oxygen-assisted abstraction HCOOH* + O* → HCOO* + OH* on Ru(10-15) precovered with 8.9 O per nm², supercell area of 1.35 nm² / r2SCAN+rVV10//rev-vdW-DF2 (remark: not checked against measurements; the layer rearranges into a higher form than its reference, and a lower one may exist; the search may have missed a lower arrangement of the layer) / ΔrE for separately adsorbed species: -0.97 eV
surface reaction CH2CHCCH_ads → CH2CHCC_ads + H_ads on Ti5Si3(0001), Si/Ti termination / optB88-vdW//rev-vdW-DF2 (remark: not checked against measurements; the program warned about an electronic state) / ΔrE for separately adsorbed species: -0.42 eV
amorphous Ta2O5 network, reaction Ta-O + HBr → Ta-Br + H-O of one molecule with one Ta-O bond, single 2.01 Å bond picked for low TS energy, attacked Ta 5-fold coordinated by O, leaving O 3-fold coordinated by Ta with its other bonds at 100° and 141° to this one / rev-vdW-DF2 on r2SCAN+rVV10 geometries (remark: the same calculation in r2SCAN+rVV10 missed its lab check on reaction energies; a learned potential made the glass; the search is unsure in glasses with a metal; the attacked bond doesn't fully break) / ΔEr with respect to the isolated gas molecule and the empty glass host (exothermic if < 0): 0.51 eV
F-covered Si0.5Ge0.5(100) surface (2×1, 1 F on each dimer atom), etch step (*Ge)(*Si)(*SiF)GeF + H(g) → (*Ge)(*SiF)GeHF + *Si• (H• breaking the Ge-Si back bond, from the Ge side), at a site with one Ge that starts bonded to F at 1.75, Si at 2.40, Si at 2.47 and Ge at 2.44 Å, whose 2.40 Å bond breaks, 1.22 nm² cell / HSE06-D3(BJ)//r2SCAN+rVV10 with a ωB97M-V cluster correction (remark: not checked against measurements; one random arrangement of the alloy) / energy of reaction (infinitely separated reactants to product): -0.98 eV
reaction Ti(CH3CH(CH3)O)4* → Ti(CH3CH(CH3)O)3(CH3C(CH3)O)* + H* on Si/Ti-terminated C54-TiSi2(131) (axes a < b < c) / optB88-vdW//rev-vdW-DF2 (remark: this method puts whole depositions too far uphill) / ΔrE for separately adsorbed species: 0.26 eV
Al(CH3)3* ⟶ Al(CH3)2* + CH3* on Al/Rh-terminated RhAl(110) with a CH2CHCH2 areal density of 3.0 per nm², supercell area of 1.01 nm² / optB88-vdW//rev-vdW-DF2 (remark: this method puts whole depositions too far uphill) / ΔrE for separately adsorbed species: -0.50 eV
elementary step CHCCCHO* + * → CHCCCO* + H* on Ir(100) / optB88-vdW//rev-vdW-DF2 (remark: not checked against measurements) / ΔrE for separately adsorbed species: -0.14 eV
dissociation of adsorbed SiH2Cl to adsorbed SiH2 and Cl on Sc/Si-terminated ScSi(010) (unit cell with c < a < b) / r2SCAN+rVV10//rev-vdW-DF2 (remark: not checked against measurements) / ΔrE for separately adsorbed species: -1.26 eV
bare m-WO3(001) surface, etch step *OH + *OH → *O + H2O(g) (H2O forming from OH and a neighbouring OH; once the site has reacted with 2 HBr), 1.08 nm² supercell / r2SCAN+rVV10 (remark: not checked against measurements; the initial surface may have a lower form) / reaction energy to the separated products: 0.68 eV / E_rxn to the adsorbed product state: -0.17 eV
conversion of adsorbed 1,3-cyclohexadiene into cyclo[CH2CHCHCHCHCH]* and H* on Rh(111) precovered with 7.9 CO/nm², 1.01 nm² cell, chd: 1,3-cyclohexadiene / r2SCAN+rVV10//rev-vdW-DF2 (remark: not checked against measurements; the slab's lower magnetic state isn't used) / ΔrE for separately adsorbed species: -0.36 eV
amorphous GeSe network, reaction Ge-Ge + HCl → Ge-Cl + H-Ge of one molecule with one Ge-Ge bond, single 2.58 Å Ge–Ge bond, a low-TS choice, attacked Ge linked to 3 Se and 1 Ge, leaving Ge linked to 1 Se and 2 Ge at angles of 93° and 97° to the bond / r2SCAN+rVV10 (remark: this method missed its lab check on reaction energies; a learned potential made the glass; the attacked bond doesn't fully break) / ΔEr with respect to the isolated gas molecule and the empty glass host (exothermic if < 0): 0.24 eV
CoCl2(a) → CoCl(a) + Cl(a) on Si-terminated CoSi2(111) predosed to a coverage of 5.4 Co atoms/nm², supercell area of 1.12 nm² / r2SCAN+rVV10//rev-vdW-DF2 (remark: this method puts whole depositions too far uphill; may include the slab's own magnetism) / ΔrE for separately adsorbed species: 0.37 eV
dissociation of adsorbed SiH2I2 into SiH2I* and I* on Si-terminated MoSi2(112) (tetragonal phase) bearing 2.4 (CH3)3CN per nm², supercell area of 1.65 nm² / rev-vdW-DF2 (remark: not checked against measurements) / ΔrE for separately adsorbed species: -1.00 eV
amorphous hydrogenated silicon carbide (a-SiC:H) containing 42 at.% hydrogen (Si40C44H60 model), reaction Si-Si + H2S → Si-SH + H-Si of one molecule with one Si-Si bond, for cleavage of one typical 2.39 Å bond between the Si under attack (bound to 1 H, 2 C, 1 Si) and the departing Si (bound to 2 C, 2 Si, at 95°, 115° and 130° to that bond) / PBE0-D3(BJ) on r2SCAN+rVV10 geometries (remark: the same calculation in r2SCAN+rVV10 missed its lab check on reaction energies; the glass is a bond-switching model) / ΔEr with respect to the isolated gas molecule and the empty glass host (exothermic if < 0): 1.10 eV
reaction CNH* → NH* + C* on Al/Cu-terminated η2-CuAl(001) (axes b < c < a) / rev-vdW-DF2 (remark: not checked against measurements) / ΔrE for separately adsorbed species: -0.18 eV
LiF(100), ligand transfer F* + SiCl2(CH3)2 → Cl* + SiFCl(CH3)2, which hands Cl to a top Li atom (originally bonded to 5 F), 1.18 nm² cell / ωB97M-V//r2SCAN+rVV10 (remark: not checked against measurements; the product has a lower form) / reaction energy at infinite separation of both reactants and products: 1.46 eV / product desorption energy: 1.09 eV
reaction Ni(EtCp)* → Ni(cyclo[C(CHCH3)CHCHCHCH])* + H* on Al-terminated NiAl(100) / rev-vdW-DF2 (remark: this method puts whole depositions too far uphill) / ΔrE for separately adsorbed species: -0.25 eV
Si3H8* → SiH3SiHSiH3* + H* on the Ni-terminated (100) surface of δ-Ni2Si (b < a < c setting) with 2.9 PF3/nm² preadsorbed, supercell area of 1.05 nm² / RPBE//rev-vdW-DF2 (remark: not checked against measurements; the layer rearranges into a higher form than its reference, and a lower one may exist; an adsorbate has partly split; it may split as it lands) / ΔrE for separately adsorbed species: -0.30 eV
elementary step AlH2(ads) + CuI(ads) → AlH2I(ads) + Cu(ads) on θ-CuAl2(101) (Al/Cu termination) / rev-vdW-DF2 (remark: this method puts whole depositions too far uphill) / ΔrE for separately adsorbed species: 0.02 eV
clean (111)B surface of GaAs with 2×2 reconstruction, reaction Ga(C2H5)3(g) → Ga(C2H5)2* + C2H5* (dissociative adsorption) at two atoms of one trimer (bare As and bare As), 1.66 nm² supercell / HSE06-D3(BJ)//r2SCAN+rVV10 (remark: not checked against measurements; other bonds change too) / E_rxn (product vs. separated reactants): -0.46 eV
the reaction Ru(CH2C(CH)CH2)(CO)3* → Ru(CO)3* + CH2C(CH)CH2* on Al/Ru-terminated RuAl(110) / r2SCAN+rVV10//rev-vdW-DF2 (remark: this method puts whole depositions too far uphill; a ligand is bound by another atom than usual; the slab's lower magnetic state isn't used) / ΔrE for separately adsorbed species: 0.34 eV
otherwise bare GaN(10-10), reaction CH3* + H* → CH4(g) (recombinative desorption) at two top atoms that face each other across a trough (Ga-CH3 and N-H), 1.32 nm² supercell / rev-vdW-DF2//r2SCAN+rVV10 (remark: not checked against measurements) / reaction energy to the separated products: 0.97 eV / reaction energy ΔE before by-product desorption, products adsorbed: 0.78 eV / desorption energy of the gaseous product: 0.19 eV
H2* + F* → HF* + H* on an Si-terminated Mo5Si3(110) slab / rev-vdW-DF2 (remark: not checked against measurements) / ΔrE for separately adsorbed species: 0.47 eV
amorphous SnO2, reaction Sn-O + CH3OH → Sn-OCH3 + H-O of one molecule with one Sn-O bond, at one 1.93 Å bond picked for a low transition state, with the attacked Sn bonded to 5 O, and the leaving O to 2 Sn at an angle of 141° to the bond / rev-vdW-DF2 on r2SCAN+rVV10 geometries (remark: the same calculation in r2SCAN+rVV10 missed its lab check on reaction energies; a learned potential made the glass; other bonds change too; the search is unsure in glasses with a metal; the attacked bond doesn't fully break) / ΔEr with respect to the isolated gas molecule and the empty glass host (exothermic if < 0): 1.29 eV
mono-F-terminated Ge(110), one F per top-layer Ge, etch step H(g) → H (on the site's own Ge), with the surface's Ge-Ge parted (the first reaction of H• near the Ge-Ge back bond of (*Ge)(*GeF)GeF2; once the site has reacted with 1 F2), 1.36 nm² supercell / HSE06-D3(BJ)//r2SCAN+rVV10 with a CCSD(T) cluster correction (remark: not checked against measurements) / product energy with respect to the separated reactants: -1.40 eV
Si3H8_ads + Cl_ads → SiH3SiH2SiH2_ads + HCl_ads on mixed Co/Si-terminated CoSi(100) pre-covered with 8.5 Cl per nm², supercell area of 1.17 nm² / RPBE//rev-vdW-DF2 (remark: not checked against measurements; the surface itself rearranges; it may split as it lands; the layer rearranges into a higher form than its reference, and a lower one may exist) / ΔrE for separately adsorbed species: 0.59 eV
elementary step SiHF2* + * → SiHF* + F* on Pt(111) / rev-vdW-DF2 (remark: not checked against measurements) / ΔrE for separately adsorbed species: 1.48 eV
I-terminated Si(100)-(2×1), one I per dimer atom, etch step (*Si)2(*SiI)SiI + I(g) → Si-I-Si, with the radical bridging the two atoms whose bond has parted (I• breaking the Si-Si back bond), 1.18 nm² supercell / r2SCAN+rVV10 (remark: not checked against measurements; includes the strain of a crowded layer; other bonds change too; the product isn't quite the equation's; without the halogen atom's spin-orbit coupling) / reaction energy from the separated reactants to the product, at the best site found: 0.80 eV
reaction Hf(MeCp)2(NH3)* → Hf(MeCp)(NH3)* + (MeCp)* on Hf/N-terminated HfN(100) / RPBE//rev-vdW-DF2 (remark: this method puts whole depositions too far uphill) / ΔrE for separately adsorbed species: -1.01 eV
monoclinic HfO2(001) bearing 7.6 bridging OH per nm² (hydroxylated), reaction O-H* + O-AlMe(OiPr)* → (O)2Al(OiPr)* + CH4 (later ligand exchange; following O-H* + AlMe2(OiPr) → O-AlMe(OiPr)* + CH4; the grafted Al is bonded to two O and one OH of the surface), cell area 1.06 nm² / RPBE//r2SCAN+rVV10 (remark: not checked against measurements) / reaction energy to the separated products: -0.32 eV / reaction energy to the bound products, pre-desorption: -0.17 eV / desorption energy of the gas-phase product: -0.15 eV
elementary step SiH2Br2* + * → SiH2Br* + Br* on Mo(321) / RPBE//rev-vdW-DF2 (remark: not checked against measurements) / ΔrE for separately adsorbed species: -3.16 eV
the reaction CNH* → NH* + C* on Al/Co-terminated CoAl(110) / optB88-vdW//rev-vdW-DF2 (remark: not checked against measurements) / ΔrE for separately adsorbed species: -0.42 eV